PBEsol run on ordered Ga0.5Al0.5As (11-20) surface [P3m1], 6.1 Å thick layer finished: calculated smallest direct gap = 1.023 eV
TPSS run on ordered Ge0.25Si0.75 [Pmma] finished: calculated widest gap near the Fermi level = 0.502 eV, calculated gap between filled and empty levels = 0.502 eV
PBE run on SrAuSi3 (100) surface [I4mm], 8.9 Å thick layer finished: mean distance to the nearest neighbour = 2.616 Å, distance between the film's outermost nuclei = 6.877 Å, shortest distance between two atoms = 2.440 Å
LDA run on ordered Al0.5In0.5P [P-4m2] finished: volume = 22.3 Å³/atom
PBE run on S [P3121] finished: lattice constant a = 5.168 Å, lattice constant c = 4.407 Å
r²SCAN run on MnP-type NiSi [Pnma], (001) surface, 8.4 Å film finished: work function = 4.59 eV; vs experiment: NiSi (Pnma): work function = 4.84 eV
revPBE+D3(BJ) run on ZnGePAs [R3m], neutral interstitial F, calculated in a cell of 28 atoms finished: density of states within about 0.4 eV of the Fermi level = 0.133 states/eV per atom
PBE run on Ga2CO (11-20) surface [P3m1], 10.0 Å thick layer finished: work function = 4.94 eV
PBE run on ordered W0.5Mo0.5Si2 (110) surface [Cmme], 5.9 Å thick layer finished: mean distance to the nearest neighbour = 2.438 Å, distance between the film's outermost nuclei = 5.442 Å, shortest distance between two atoms = 2.341 Å
vdW-DF-C09 run on Ba2ZrSnO6 [Fm-3m], substitutional Sb on the Sn site, 1/4 substitution (remark: doubtful) finished: net spin moment of the cell = 0.407 μB, largest spin moment on one atom = 0.111 μB
PET-MAD-S 1.6 (machine-learned potential) run on Hf2TiC3 [P-3m1], neutral C vacancy (next to 6 Hf), 24-atom cell, from the pure elements finished: defect formation energy = 1.50 eV
PET-MAD-S 1.6 (machine-learned potential) run on YPtGa3 [I-4m2], neutral Pt antisite on the Ga site (5-fold site), relative to the pure elements, supercell of 25 atoms finished: defect formation energy = -0.66 eV
r²SCAN run on Ga2NAs (11-20) surface [P3m1], 3.6 Å thick layer finished: electron affinity = 3.16 eV
r2SCAN+D4 run on Sb2S3 [R-3m], 2D sheet, layer number N = 1 (remark: doubtful: it includes the strain energy of another functional's geometry) finished: energy of formation = -0.26 eV/atom
rSCAN run on PdPb2 [I4/mcm], Ag substituting for Pd, 1 in 8 (remark: doubtful: it includes the strain energy of another functional's geometry) finished: substitution energy = 0.75 eV
PET-MAD-S 1.6 (machine-learned potential) run on LiCu2Cd (10-10) surface [P63/mmc], 3.7 Å thick layer finished: surface energy = 1.33 J/m2
MS2 run on VSnH [P-6m2] finished: density of states within about 0.4 eV of the Fermi level = 0.689 states/eV per atom
HSE06 run on PbSnSe2 (100) surface [P4/nmm], 6.5 Å thick layer finished: electron affinity = 3.85 eV
PBEsol run on Si6C5Ge [R3], substitutional As on the Ge site, 1/4 substitution finished: calculated widest gap near the Fermi level = 1.422 eV, calculated gap between filled and empty levels = 0.000 eV
LDA run on Nb2W2SSe7 [Pm], Sb substituting for Se (site 7 of 7), 14.3% Sb finished: density of states within about 0.4 eV of the Fermi level = 0.369 states/eV per atom
r2SCAN+D4 run on ordered Sr0.5Ca0.5S0.5Te0.5 [R3m], neutral Sr antisite on the Ca site, relative to the pure elements, supercell of 28 atoms (remark: doubtful: it includes the strain energy of another functional's geometry) finished: defect formation energy = -0.12 eV
r²SCAN run on MgZn2O3 [Imm2], substitutional Mn on the Zn site, doped with 10% manganese finished: net spin moment of the cell = 5 μB, largest spin moment on one atom = 4.409 μB
r²SCAN run on ordered In0.5Ga0.5Te [R-3m], neutral missing Te atom, relative to the pure elements, supercell of 28 atoms finished: defect formation energy = 1.64 eV
PBE+D4 run on NaC (110) surface [I41/acd], 12.0 Å thick layer (remark: doubtful: it includes the strain energy of another functional's geometry) finished: surface energy = 0.50 J/m2
SCAN run on La2CeIr9 [R3m] (remark: doubtful: it includes the strain energy of another functional's geometry) finished: energy of mixing from LaIr3 and CeIr3 in the R-3m structure = 6.354 meV/atom
PBEsol run on AlRhCo2 (110) surface [Pmmm], 4.2 Å thick layer finished: density of states within about 0.2 eV of the Fermi level = 1.028 states/eV per atom, spin polarisation near the Fermi level = -54.09 %, largest spin moment on one atom = 1.561 μB
PBE run on ZrTiCoSi2 [I-4m2], (100) surface, 3.8 Å film finished: net moment = 0.06 μB/atom
PBEsol run on Cu2InGaO4 [P-3m1] finished: lattice constant a = 3.138 Å, lattice constant c = 11.54 Å
SevenNet-l3i5 (machine-learned potential) run on BeZnO2 (11-20) surface [P3m1], 7.4 Å thick layer finished: surface energy = 0.47 J/m2
revPBE run on MoP (10-10) surface [P63/mmc], 5.5 Å thick layer finished: density of states within about 0.2 eV of the Fermi level = 0.737 states/eV per atom
PBEsol run on Ba2GaTaO6 [P4/mmm], neutral O vacancy (next to 1 Ga and 1 Ta), 30-atom cell finished: mean outward shift of the defect site's first shell of neighbours = -0.190 Å, largest shift of a host atom = 0.453 Å
r2SCAN+D3(BJ) run on PtTe [R-3m], 2D sheet, 3 ML finished: cleavage energy = 0.76 J/m2